Computed values

With r²SCAN, we obtain for an N DB with three Ga back bonds near the Si₃N₄/GaN interfaces on the polar faces (0.9 Å into the GaN from interface 2, the N face, (000-1), of GaN against Si3N4, total charge 0, reaction: N• + H2 → N-H + H) (remark: one path at one site in one model; the released atom ends up bonded, not free; the start is hardly a minimum; only H's modes are counted; not checked against measurements) a zero-point correction to the forward barrier (with hydrogen) of -0.041 eV, a zero-point correction to the forward barrier (with deuterium) of -0.029 eV, a zero-point correction to the reverse barrier (with hydrogen) of -0.140 eV, a zero-point correction to the reverse barrier (with deuterium) of -0.099 eV, a zero-point correction to the reaction energy (with hydrogen) of 0.099 eV and a zero-point correction to the reaction energy (with deuterium) of 0.070 eV.

Calculations on intralayer C interstitial in free-standing monolayer 2H-MoSe$_2$ with HSE06 yield a most stable charge with Fermi level in mid gap of 0.00 e, a highest stable charge of 1 e and a lowest stable charge of 0.00 e.

With r²SCAN-D4//ωB97X-D3(BJ), we obtain for gaseous IrO2(OH) (name: hydroxodioxoiridium) (remark: not checked against measurements) a vertical electron affinity of 1.62 eV, an adiabatic electron affinity of 2.12 eV and an anion vertical detachment energy of 2.33 eV.

With rev-vdW-DF2, we obtain for the elementary step cyclo[CCCH$_2$CH$_2$CCCH$_2$CH]* → cyclo[CCCH$_2$CHCCCHCH$_2$]* + H* on the Ir(211) surface (remark: not checked against measurements) a reaction energy (each species adsorbed separately) of -0.24 eV.